a single Hf adatom on freestanding 1H-MoS2 monolayer with a vertical O_S + O_S substitutional pair was studied in r2SCAN+rVV10 (remark: not checked against measurements; the atom pulls one of the sheet's from its place), where its barrier to pass through the sheet from where it lands equals 3.11 eV. lone vanadium atom on a free-standing one-layer 1T-PtS2 membrane with one missing S atom in the top face was studied in RPBE on r2SCAN+rVV10 geometries (remark: not checked against measurements; a trap on the path costs more to leave; from below, a trap on the path costs more to leave), where its barrier to pass through the sheet from where it lands (from above) equals 1.35 eV and its barrier to pass through the sheet from where it lands (from below) equals 1.14 eV. single Ca atom on suspended single-layer 1H-NbS2 with one V_S in the top face was studied in RPBE on rev-vdW-DF2 geometries (remark: not checked against measurements), where its barrier to pass through the sheet from where it lands (from above) equals 3.80 eV and its barrier to pass through the sheet from where it lands (from below) equals 3.80 eV. Within HSE06+rVV10 on r2SCAN+rVV10 geometries, one Mg atom on free-standing monolayer 1H-WSe2 with two neighbouring Se vacancies in the upper face (remark: not checked against measurements; assumes that the spin changes freely) is found to have a barrier to pass through the sheet from where it lands (from above) of 3.77 eV and a barrier to pass through the sheet from where it lands (from below) of 2.45 eV.